Calculated properties

Calculations on Ti2MoGa2 (P4/mbm) with DFT (PBEsol) yield a volume of 15.3 Å³ per atom.
Calculations on ordered SrPbSi₀.₅Ge₀.₅ (Pmn2₁) with DFT (PBEsol) yield a volume of 28.1 Å³ per atom.
With rev-vdW-DF2, we obtain for ordered Zr₀.₅Ti₀.₅Te₂ (C2/m) a volume of 28.1 Å³ per atom.
With DFT-LDA, we obtain for Nb2WSi2 (P4/mbm) a volume of 14.9 Å³ per atom.
With DFT (PBEsol), we obtain for ordered Ta₀.₂₅Nb₀.₇₅P (Cm) a volume of 14.9 Å³ per atom.
Calculations on CaP (P-62m) with DFT-LDA yield a volume of 22.6 Å³ per atom.
Calculations on CaPS3 (R-3) with r²SCAN+D3(BJ) yield a volume of 23.5 Å³ per atom.
With optPBE-vdW, we obtain for Mo₂WPt₆Cu₃ (Cmmm) a volume of 14.9 Å³ per atom.
Calculations on OsRuRh₈ (P2/m) with DFT-LDA yield a volume of 13.3 Å³ per atom.
With DFT (PBEsol), we obtain for SrTl3 (Pm-3m) a volume of 28.9 Å³ per atom.
With r2SCAN meta-GGA, we obtain for Sc₃Rh₂Al (P4/mmm) a volume of 17.5 Å³ per atom.
With r²SCAN+D3(BJ)-ATM, we obtain for K₂HgTe₂ (C2/m) (remark: doubtful: it relaxed to a cell whose proportions differ from the given one's by over 8%) a volume of 42.3 Å³ per atom.
With r2SCAN meta-GGA, we obtain for Li6Zn5Sn (Immm) a volume of 15.2 Å³ per atom.
Calculations on Y4Po3Te (Pm-3m) with r2SCAN meta-GGA yield a volume of 31.2 Å³ per atom.
Calculations on Ti₄CoGe₃ (I4/mcm) with DFT (PBEsol) yield a volume of 14.5 Å³ per atom.
With DFT-LDA, we obtain for AlGeO3 (P-31m) a volume of 11.3 Å³ per atom.
With DFT (PBEsol), we obtain for KCd2F5 (Immm) a volume of 14.6 Å³ per atom.
With DFT (PBEsol), we obtain for ZnIn₂Se₃S (Cm) a volume of 25.8 Å³ per atom.
Calculations on SrAl₂Te₄ (I422) with PET-OMAD-S (machine-learned potential) yield a volume of 31.9 Å³ per atom.
Calculations on WCoPt₂ (Cmcm) with optPBE-vdW yield a volume of 14.5 Å³ per atom.
With DFT (PBEsol), we obtain for chromium(II) bromide (P4₂/mnm) (remark: doubtful: it relaxed to a cell whose proportions differ from the given one's by over 8%) a volume of 25.0 Å³ per atom.
Calculations on Au₄Al₃ (I4/mmm) with r²SCAN+SOC yield a volume of 16.3 Å³ per atom.
Calculations on SrCuGaSi₂ (I4̄m2) with DFT (PBEsol) yield a volume of 18.0 Å³ per atom.
Calculations on Ba2Pb4HfO8 (I4/mmm) with HSE06 hybrid DFT yield a volume of 18.8 Å³ per atom.
With r²SCAN+D3(BJ), we obtain for SnPt₂STe₂Se₃ (Cm) a volume of 24.7 Å³ per atom.
Calculations on BaInSnH (P3m1) with r2SCAN meta-GGA yield a volume of 26.8 Å³ per atom.
With HSE06 hybrid DFT, we obtain for Ti₄Ga₃ (Cmmm) a volume of 15.6 Å³ per atom.
Calculations on ordered BeSi₀.₇₅Ge₀.₂₅P₀.₅Sb₀.₅As (P1) with DFT (PBEsol) yield a volume of 19.6 Å³ per atom.
With HSE06 hybrid DFT, we obtain for CaBi₂O₄ (C2/m) a volume of 17.5 Å³ per atom.
With HSEsol, we obtain for ZrTiV₃Ir (R3m) a volume of 15.2 Å³ per atom.
Calculations on Ce₃SnS₈ (Pm3̄m) with r2SCAN meta-GGA yield a volume of 23.3 Å³ per atom.
With PET-OMat-S (machine-learned potential), we obtain for Sr₂As (I4/mmm) a volume of 33.6 Å³ per atom.